{"formula": "amorphous In2O3", "case": "O atom (bonded to 3 In; to 4 In without the defect; 2.90 Å from the defect) at interstitial H (charge -1; as a hydroxyl; nearest metals In at 2.4 Å, In at 2.5 Å, In at 2.6 Å, In at 2.8 Å and In at 3.1 Å)", "xc": "HSE06 on r²SCAN geometries", "remark": "such values missed their lab check; a learned potential made the glass; the structure isn't a minimum in HSE06; metals trap two of the electrons, and in HSE06 such forms are almost never as stable as charge +1; includes a lasting rearrangement of the glass", "oxygen-17 quadrupolar coupling C_Q [MHz]": 5.09}
{"formula": "pristine W(110)", "case": "reaction Hf(NMe2)4 → Hf(NMe2)3* + NMe2* (Hf(NMe2)4 = tetrakis(dimethylamido)hafnium) at a full inhibitor layer of acetic acid (bound by AcOH → C2H3O2* + ½ H2; 7.4 per nm²), less one molecule per cell,, 1.48 nm² supercell, gas pressure 10 Pa", "xc": "transition-state theory on r²SCAN+rVV10", "remark": "not checked against measurements; from a constrained structure, not a true saddle; the inhibitors move aside, over an unknown barrier; with estimated vibrations", "log10 of the prefactor of the reaction from the adsorbed state in s⁻¹ at 250 °C": 8.2, "log10 of the forward rate constant from the adsorbed state (s⁻¹) at 250 °C": -26.5}
{"formula": "CH₃C(CH₃)O* decomposition to CH₃CCH₃* + O* on the Si termination of C49-TiSi₂(021) in the a < c < b cell setting", "xc": "harmonic transition-state theory on optB88-vdW//rev-vdW-DF2", "remark": "the same calculation in rev-vdW-DF2 missed its lab check on barriers; the surface itself rearranges", "log10(k1/s⁻¹), forward step, T = 200 °C": 8.7, "log10(k1/s⁻¹), forward step, T = 300 °C": 9.6, "log10(k1/s⁻¹), forward step, T = 400 °C": 10.2}
{"formula": "bare (0001)-oriented β-Si₃N₄ surface", "case": "reacted HCl (split into Cl (on Si) and H (on N)), at a coverage of 0.67/nm²", "xc": "r²SCAN on r²SCAN+rVV10 geometries", "remark": "the surface is metastable, as it has a lower form; other products may be lower", "adsorption-induced vacuum level shift ΔE_vac (relative to the surface without adsorbate) [eV]": -0.04}
{"formula": "P42/nmc tetragonal ZrO₂ containing 6.25% cerium on the metal sites", "case": "epitaxially strained to the (111) plane of the polar phase at 0% biaxial strain, in its own lowest-energy orientation, single Zr₃₀Ce₂O₆₄ SQS", "xc": "LDA", "remark": "not checked against measurements", "orientationally averaged ε∞": 5.74}
{"formula": "surface reaction CHNH* → CNH* + H* on the Si-terminated PtSi(011) surface (axes b < a < c)", "xc": "harmonic transition-state theory on rev-vdW-DF2", "remark": "this method missed its lab check on barriers", "log10(k1/s⁻¹), forward step, T = 200 °C": 0.2, "log10(k1/s⁻¹), forward step, T = 300 °C": 2.7, "log10(k1/s⁻¹), forward step, T = 400 °C": 4.5, "log10 of the reverse rate constant in s⁻¹ at 300 °C, per site at unit coverages": 5.4}
{"formula": "amorphous SiO2 with 4.1 Si-CH3 per nm²", "case": "reaction Mo(CO)6 → MoC6O6(CH3)* (in which the surface's Si-C bond parts, with what it took from the surface in brackets), 1.45 nm² cell", "xc": "ωB97M-V//r²SCAN+rVV10", "remark": "not checked against measurements; may include the release of crowding strain; one patch of a glass that a learned potential made; the slab may have a lower form", "reaction energy to the adsorbed products, relative to the separated reactants [eV]": 0.23}
{"formula": "hydrogenated amorphous silicon carbide (a-SiC:H, 42 at.% H, Si₄₀C₄₄H₆₀ cell)", "case": "reaction Si-C + H2O → Si-OH + H-C of one molecule with one Si-C bond, single typical site, bond length 1.88 Å, first shell of target Si: 4 C, of leaving C: 2 H and 2 Si, angles to the bond at C: 107°, 108°, 111°", "xc": "transition-state theory on r²SCAN+rVV10", "remark": "not checked against measurements; the glass is a bond-switching model; no tunnelling or back reaction", "log10 of the pre-exponential factor in s⁻¹ at 900 °C, including the zero-point contribution": 11.6}
{"formula": "monoclinic HfO2", "sg": "P21/c", "case": "interstitial Ag, net spin 0 μB at charge +1 and 1 μB at charge 0", "xc": "HISS", "remark": "one charge is never the lowest (negative U); such values missed their lab check", "structural relaxation energy of the q = +1 state from the atomic positions of the q = 0 state [eV]": 1.17, "dimensionless Huang–Rhys coupling constant S for the defect relaxing in charge state +1 from its charge 0 geometry": 31, "effective vibrational quantum ħΩ at charge +1 along the generalized coordinate Q between charge states +1 and 0 [meV]": 32, "effective vibrational quantum ħΩ at charge 0 along the generalized coordinate Q between charge states +1 and 0 [meV]": 30}
{"formula": "Si-doped, O-deficient polar orthorhombic Pca2_1 ZrO₂ with Si on 3.12% of cation sites and uncompensated vacancies on 3.12% of O sites", "case": "at zero stress, single quasirandom Zr₃₁SiO₆₂ supercell without domain walls, tensor axes: 1 long axis, 3 along P (P = 0 in fluorite)", "xc": "HSE06", "remark": "not checked against measurements", "elastic stiffness coefficient c11 (Voigt notation) [GPa]": 329, "elastic stiffness coefficient c22 (Voigt notation) [GPa]": 375, "elastic stiffness coefficient c33 (Voigt notation) [GPa]": 366, "elastic stiffness coefficient c23 (Voigt notation) [GPa]": 126, "elastic stiffness coefficient c13 (Voigt notation) [GPa]": 97, "elastic stiffness coefficient c12 (Voigt notation) [GPa]": 127}
{"formula": "Sc-doped tetragonal (P42/nmc) ZrO₂ with Sc on 6.25% of cation sites and compensating vacancies on 1.56% of O sites", "case": "epitaxially strained to the (001) plane of the polar phase at -1% biaxial strain, in its own lowest-energy orientation, single Zr₃₀Sc₂O₆₃ SQS", "xc": "r²SCAN+rVV10", "ECN of Sc": 6.1, "average bond length lav of Sc [Å]": 2.136, "ECN of Zr": 6.7, "average bond length lav of Zr [Å]": 2.151, "ECN of O": 3.4, "average bond length lav of O [Å]": 2.151}
{"formula": "TaN", "sg": "P-6m2", "case": "free-standing 1.88 nm thick (0001) film, 13 atomic layers, both faces Ta-terminated, 300 K, current along [11-20]", "xc": "PBEsol + non-self-consistent spin-orbit coupling on rescaled r²SCAN geometries", "remark": "not checked against measurements; functionals differ widely on its moments", "ballistic conductance per unit width at E − EF = -0.2 eV [G₀/nm]": 10.2, "ballistic conductance per unit width at E − EF = -0.1 eV [G₀/nm]": 9.39, "ballistic conductance per unit width at E − EF = +0.1 eV [G₀/nm]": 6.89, "ballistic conductance per unit width at E − EF = +0.2 eV [G₀/nm]": 5.68}
{"formula": "an O vacancy near the interface of monoclinic ZrO2(001) on amorphous SiO2", "case": "5.9 Å into the monoclinic ZrO2 from interface 1, at a site bonded to 3 Zr", "xc": "HSE06", "remark": "one site in one model; this method missed its lab check", "ε_vert(+2→+1) − E_VBM(monoclinic ZrO₂) [eV]": 4.64, "Franck-Condon relaxation energy in charge state +1 after the vertical transition from +2 [eV]": 1.07, "ε_vert(+1→+2) − E_VBM(monoclinic ZrO₂) [eV]": 2.40, "Franck-Condon relaxation energy in charge state +2 after the vertical transition from +1 [eV]": 1.17, "offset ΔQ of the potential energy minima in the configuration coordinate diagram, +2/+1 [amu^½ Å]": 2.8}
{"formula": "Ru(chd)(CO)2 adsorbed on Ru(10-11)", "case": "chd: 1,3-cyclohexadiene", "xc": "RPBE//rev-vdW-DF2", "remark": "the same calculation in rev-vdW-DF2 missed its lab check; some starts fell apart, so it may be short-lived", "formation energy w.r.t. Ru(s) + CH₄(g) + H₂O(g) + H₂(g) [eV]": 9.47}
{"formula": "the gas-phase dissociative ionization e⁻ + NiHI → NiH + I⁺ + 2 e⁻", "xc": "ωB97M-V//ωB97X-D3(BJ)", "remark": "not checked against measurements; includes a large, rough spin-orbit shift", "Eth (thermochemical, 0 K) [eV]": 12.43}
{"formula": "OsSi", "sg": "Pm-3m", "case": "interstitial Os", "xc": "r²SCAN + transition-state theory with r²SCAN vibrations", "remark": "this method missed its lab check on diffusion in compounds; a lower path may exist; uses lower magnetic states in which it wasn't relaxed", "log10 of the defect diffusion coefficient in cm²/s at 300 °C": -9.0}
{"formula": "Mo-substitutional Ru in freestanding ML 2H-MoTe₂", "xc": "rev-vdW-DF2", "remark": "such values missed their lab check", "acceptor ionization energy (0/1−) [eV]": 1.14, "E_CBM - E(0/1−) [eV]": -0.03, "(0/-1) charge transition level relative to the vacuum level [eV]": -3.94}
{"formula": "carbon-depositing step CNH* → NH* + C* on the (110) face of molybdenum", "xc": "RPBE//rev-vdW-DF2", "energy barrier for the surface reaction from the adsorbed initial state [eV]": 0.96}
{"formula": "gas-phase ion-pair formation e⁻ + Zr(NEtMe)3 → Zr(NEtMe)2⁺ (rearranged) + NEtMe⁻ + e⁻", "xc": "B2GP-PLYP-D3(BJ)//ωB97X-D3(BJ)", "remark": "not checked against measurements", "Eth (thermochemical, 0 K) [eV]": 8.33}
{"formula": "low-density a-InGaZnO₄ (ρ = 5.24 g/cm³)", "case": "Ga atom (bonded to 4 O; 3.96 Å from the defect) at an O vacancy holding two H (charge 0; as two H on metals; the missing O was bonded to 2 Ga and 2 Zn; nearest metals Ga at 1.8 Å, Zn at 2.1 Å, Ga at 2.7 Å, Zn at 2.7 Å and Zn at 3.6 Å)", "xc": "r2SCAN", "remark": "not checked against measurements; a learned potential made the glass; includes a lasting rearrangement of the glass; with the core hole its sign may differ", "Ga 1s binding energy shift without final-state effects, relative to the Ga average in the defect-free film [eV]": -0.08, "initial-state Ga 1s core-level binding energy shift relative to the same atom in the defect-free structure [eV]": -0.14}
{"formula": "a-Ga-Zn-O (cation ratio Ga:Zn = 5:1)", "case": "Ga atom (neighbours O at 1.87, 1.91, 1.96 and 2.02 Å; H at 1.75 Å; nearest metal Ga at 2.95 Å; 1.75 Å from the defect) at an O vacancy holding one H (charge 0; as H on metal; the missing O was bonded to 3 Ga; nearest metals Ga at 1.3 Å, Ga at 1.7 Å, Ga at 2.8 Å, Ga at 3.3 Å and Ga at 3.5 Å)", "xc": "r2SCAN", "remark": "not checked against measurements; a learned potential made the glass; this method's Ga and In couplings were 30 to 70% too small in two measured radicals; the isotropic part lacks core polarization; this form is never the stable one in HSE06", "⁶⁹Ga Fermi-contact hyperfine constant [MHz]": 797, "smallest-magnitude principal value of the ⁶⁹Ga hyperfine tensor [MHz]": 767, "principal ⁶⁹Ga HFCC (middle in magnitude) [MHz]": 770, "gallium-69 principal hyperfine parameter A of largest magnitude [MHz]": 854}
{"formula": "CH₂CO* on Rh(211)", "xc": "rev-vdW-DF2", "shortest C–Rh bond length between adsorbate and surface [Å]": 2.07, "shortest O–Rh bond length between adsorbate and surface [Å]": 2.10, "adsorbate C–H bond length [Å]": 1.10, "d_C–C of the adsorbed species [Å]": 1.48, "adsorbate C–O bond length [Å]": 1.36}
{"formula": "[Pt(H₂O)₄]²⁺ + C₂H₈N₂ = [Pt(C₂H₈N₂)(H₂O)₂]²⁺ + 2 H₂O (aqueous)", "case": "ligand, in any protonation state: ethylenediamine", "xc": "ωB97M-V/SMD//B3LYP-D4 with 12 explicit outer waters plus a DLPNO-CCSD(T) correction found without them", "remark": "the same calculation in ωB97M-V/SMD missed its lab check; the method's mean absolute error on like measurements is 2.3 log units; a structure keeps a stray imaginary mode", "log10 of the complex formation constant at 25 °C": 31.1}
{"formula": "AlCl3 adsorbed on Si(111), with one H on each top Si atom", "case": "coverage 0.87 per nm², intact", "xc": "ωB97M-V//r²SCAN+rVV10", "remark": "not checked against measurements; counts from the monomer, though the vapour can be largely dimers", "adsorption energy E_ads (negative = exothermic) [eV]": -0.64}
{"formula": "gaseous MoF3Cl3", "case": "name: trichlorotrifluoromolybdenum", "xc": "ωB97M-V//ωB97X-D3(BJ)", "energy of the optimised cation relative to the vertically ionised molecule [eV]": -1.11, "energy change on structural relaxation of the anion after vertical electron attachment [eV]": -0.31}
{"formula": "OH-covered Cu₂O(100) (5.6 bridging OH per nm²), a model for native Cu oxide", "case": "reaction MoOCl4 → MoOCl3* + Cl*, 1.43 nm² supercell, gas pressure 10 Pa", "xc": "transition-state theory on rev-vdW-DF2//r²SCAN+rVV10", "remark": "this method missed its lab check on sticking probabilities; a spin crossing wasn't calculated; an electron probably moves on adsorption; the product can fall back, so it assumes a further step that takes 1 s", "log10 of net reaction events per site per second at 150 °C, disregarding competing reactions": -6.1, "log10 of net reaction events per site per second at 250 °C, disregarding competing reactions": -4.9, "log10 of net reaction events per site per second at 350 °C, disregarding competing reactions": -4.1, "log10 of net reaction events per site per second at 450 °C, disregarding competing reactions": -3.5}
{"formula": "the gas-phase dissociative electron attachment e⁻ + Zr(NH2)4 → Zr(NH2)3⁻ + NH2", "xc": "B2GP-PLYP-D3(BJ)//ωB97X-D3(BJ)", "remark": "not checked against measurements", "Eth (thermochemical, 0 K) [eV]": 4.06}
{"formula": "bare NiAl(110)", "case": "reaction Mo(CO)6 → Mo(CO)5* + CO*, 0.92 nm² cell", "xc": "optB88-vdW//r²SCAN+rVV10", "remark": "not checked against measurements", "reaction energy with the products still adsorbed and the surface annealed, referenced to the separated reactants [eV]": -1.48}
{"formula": "wurtzite AlN", "sg": "P63mc", "case": "Er on Al's site, neutral, 1e20 defects/cm³, averaged over directions", "xc": "PBEsol (partly with r²SCAN force constants) + T-matrix and Boltzmann transport", "remark": "the same calculation in r2SCAN missed its lab check", "lattice thermal conductivity κL at 200 K [W m-1 K-1]": 132, "lattice thermal conductivity κL at 400 K [W m-1 K-1]": 87.6, "lattice thermal conductivity κL at 600 K [W m-1 K-1]": 64.9}
{"formula": "an extra In atom in organosilicate glass (SiCOH) with two methyl groups to three Si", "case": "Fermi level at mid-gap", "xc": "DD-PBE0 on r²SCAN geometries", "remark": "not checked against measurements; the glass is a bond-switching model", "most stable charge state [e]": 1}
{"formula": "single gas-phase pair of neutral Li and Ne atoms", "case": "most stable electronic state found within the spin-unrestricted approach", "xc": "scalar-relativistic r²SCAN", "N↑ − N↓ at 2 Å separation": 1, "N↑ − N↓ at 2.2 Å separation": 1, "N↑ − N↓ at 2.4 Å separation": 1, "N↑ − N↓ at 2.6 Å separation": 1, "N↑ − N↓ at 2.8 Å separation": 1}
{"formula": "NH₃(ads) → NH₂(ads) + H(ads) on MeCp-covered Ir(111) (1.9 MeCp/nm²)", "case": "supercell area of 1.61 nm²", "xc": "r²SCAN+rVV10//rev-vdW-DF2", "remark": "the same calculation in rev-vdW-DF2 missed its lab check on clean surfaces' barriers", "energy barrier for the surface reaction from the adsorbed initial state [eV]": 1.09, "activation barrier for the back reaction starting from separately adsorbed products [eV]": 0.96}